Computed values

According to r²SCAN, Si3Ge (space group P-4m2) with substitutional P occupying 0.521% of the Si sublattice (1.9×10²⁰ atoms/cm³) (ordered alloy, periodic array of neutral dopants, site beside 4 Si, at the undoped r2SCAN lattice, a competing form, moved to the site beside 2 Si and 2 Ge, site symmetry mm2) (remark: not checked against measurements) has a total-energy difference from the preferred dopant configuration with site point group -42m of 0.02 eV, an average P nearest-neighbor distance of 2.379 Å, a shortest P nearest-neighbor distance of 2.343 Å, a maximum nearest-neighbour distance of P of 2.415 Å and a P off-center displacement of 0.01 Å.